Computed values

| compound | system | method | remark | result |
|---|---|---|---|---|
| alpha-cristobalite SiO2 (101) surface, single silanol coverage 4.9 /nm² | reaction O-WF5* + NH3 → O-WF4(NH2)* + HF (co-reactant's ligand exchange; following O-H* + WF6 → O-WF5* + HF; the grafted W is bonded to one O of the surface), 1.63 nm² surface cell | rev-vdW-DF2//r²SCAN+rVV10 | not checked against measurements | adsorption energy before reaction (negative if bound) -0.66 eV; reaction energy (from the separated reactants to the separated products, at the best site found) 0.31 eV |
| Si(110) with H termination away from the reaction site | reaction SiHCl3(g) → SiHCl2* + Cl* (dissociative adsorption; SiHCl2 goes to the Ge atom and Cl to the Si atom) at two bonded surface atoms (bare Si and bare Ge), 1.25 nm² surface cell | HSE06-D3(BJ)//r²SCAN+rVV10 | not checked against measurements | adsorption energy before reaction (negative if bound) -0.53 eV; reaction energy (from the separated reactants to the product) -2.33 eV |